Q: What does r2SCAN+rVV10 give for the band of the symmetric Si-H stretch of SiH3 bonded to Si (one mode per cell) at the reacting site after the step Si2H6(g) → SiH3* + SiH3* (at the two atoms of one dimer (bare Si and bare Ge)) on otherwise H-covered Si(001)-2×1 (2.4 nm² cell) (remark: the product may have lower forms)?
A: The mean length of the stretching bonds is 1.486 Å and the Cartesian force constant between the bond's two atoms (along the bond) is 16.5 eV/Å².

Q: What does r2SCAN+rVV10 give for the band of the Si-O stretch of O bonded to Hf and Si (mixed with the Hf-O stretch of O bonded to Hf and Si; one mode per cell) at the reacting site before the step O-HfCl3* + H2S → O-HfCl2(SH)* + HCl (earlier: HfCl4 binds at O-H and loses Cl as HCl) on OH-terminated α-cristobalite SiO₂(101) with 4.9 single Si-OH groups per nm² (1.6 nm² cell)?
A: The mean length of the stretching bonds is 1.620 Å, the Cartesian force constant between the bond's two atoms (along the bond) is 23.5 eV/Å² and the share of the named motion in the band is 54 %.